CdZn$_{3}$S$_{2}$Se$_{2}$ [P3m1, #156] (under biaxial strain of -1.2% in the (0001) plane) was studied in GGA-PBE, where its lowest ω$_{opt}$(Γ) (< 0 if imaginary) equals 34.68 1/cm.

InGa2Sb3 [I-4m2] (-1.2% biaxial strain in the (100) plane) was studied in r²SCAN, where its lowest ω$_{opt}$(Γ) (< 0 if imaginary) equals 43.84 1/cm.

La$_{2}$ZrTiO$_{7}$ [Cmc2$_{1}$, #36] was studied in MACE-MPA-0 (machine-learned potential), where its lowest ω$_{opt}$(Γ) (< 0 if imaginary) equals 43.55 1/cm.

As$_{4}$S$_{3}$Te$_{3}$ [P2/m, #10] was studied in PBE+D3(BJ), where its lowest ω$_{opt}$(Γ) (< 0 if imaginary) equals -115.5 1/cm.

Mg4SSeTe2 [P-42m, tetragonal] ((001) biaxial strain, ε = -0.5%) was studied in GGA-PBEsol, where its lowest ω$_{opt}$(Γ) (< 0 if imaginary) equals 55.97 1/cm, its direction-averaged optical dielectric constant equals 5.135 and its long-wavelength refractive index n$_{∞}$ averaged over polarisation directions equals 2.266.

Experimentally, SiHfO4 (phase not stated) has an electronic permittivity of 3.8. SiHfO$_{4}$ [Cmmm, #65] was studied in GGA-PBEsol, where its lowest ω$_{opt}$(Γ) (< 0 if imaginary) equals 141.8 1/cm, its direction-averaged optical dielectric constant equals 4.320 and its long-wavelength refractive index n$_{∞}$ averaged over polarisation directions equals 2.078.

Ga$_{2}$PN [P$\bar{4}$m2, #115] was studied in GGA-PBE, where its lowest ω$_{opt}$(Γ) (< 0 if imaginary) equals 126.3 1/cm.

Within LDA, alpha-NiS (under biaxial strain of +2.4% in the (0001) plane) is found to have a lowest ω$_{opt}$(Γ) (< 0 if imaginary) of 38.36 1/cm.